First-principles data

[r2SCAN shifted to the HSE06 gap] Ca₃Cu₂O₅ [Immm]: n_∞ = 2.23, electronic contribution to the dielectric constant = 4.98, n(589 nm) = 2.40, static electronic birefringence = 0.667, Δn(589 nm) = 0.937, Abbe number (ν_d) = 7.9
[r2SCAN+U shifted to the HSE06 gap] SrMnF₄ [I4₁/a]: n_∞ = 1.48, electronic contribution to the dielectric constant = 2.19, n(589 nm) = 1.49, static electronic birefringence = 0.003, Δn(589 nm) = 0.003, Abbe number (ν_d) = 86
[r2SCAN+rVV10 shifted to the HSE06 gap] CdS [R3m]: n_∞ = 2.29, electronic contribution to the dielectric constant = 5.25, n(589 nm) = 2.51, static electronic birefringence = 0.002, Δn(589 nm) = 0.002, absorption threshold for vertical transitions at α = 1 μm⁻¹ = 2.19 eV; vs measured: CdS (P63mc): electronic permittivity 5.3, size of the birefringence 0.017 (single crystal, at 1400 nm); CdS (greenockite, P63mc): refractive index 2.506 (at 589 nm)
[r2SCAN shifted to the HSE06 gap] perovskite SrHfS3 [Pnma]: n_∞ = 2.54, electronic contribution to the dielectric constant = 6.47, n(589 nm) = 2.76, static electronic birefringence = 0.136, Δn(589 nm) = 0.214, absorption threshold for vertical transitions at α = 1 μm⁻¹ = 2.50 eV